crystal & symmetry & system & theory & remark & result \\
\hline
molybdenum tungsten oxide MoWO6 & P4mm & - & PW91 & - & highest zone-centre vibration of the computed cell 985.1 cm⁻¹ \\
palladium selenide Pd4Se & P-42_1c & (001) surface plane, film 11.3 angstroms in thickness & DFT (PBEsol) & - & work function 4.8 eV \\
AlIn4As3Sb2 & Cm & - & LAK & doubtful: it includes the strain energy of another functional's geometry & energy of mixing from In5As3Sb2 and Al5As3Sb2 in the Cm structure 11.19 meV/atom \\
L10 NiZn & P4/mmm & (110) surface plane, film 3.8 angstroms in thickness & DFT (PBE) & - & mean distance to the nearest neighbour 2.455 Å; distance between the film's outermost nuclei 2.287 Å; shortest distance between two atoms 2.416 Å \\